- BaAl$_{2}$SiSe$_{6}$ (space group P1): LDA volume 25 Å3/atom
- Pb4SnS3Se2 (space group Imm2): HISS volume 27 Å3/atom
- Ca$_{3}$As$_{2}$P (space group P$\bar{6}$2m), uniaxial strain ε = -1.5% along [0001]: PBEsol volume 24 Å3/atom
- Ga$_{2}$PSb (space group R3m), under biaxial strain of -1.2% in the (0001) plane: HSE06 volume 24 Å3/atom
- Y$_{4}$ZrCu (space group P4/mmm): PBEsol volume 26 Å3/atom
- In$_{3}$GaS$_{6}$ (space group R3): MACE-MPA-0 (machine-learned potential) volume 22 Å3/atom
- La$_{4}$Ga$_{4}$SeS (space group C2/m): HSE06 volume 25 Å3/atom
- CdZn$_{2}$SeS$_{2}$ (space group Cc): PET-MAD-S 1.6 (machine-learned potential) volume 22 Å3/atom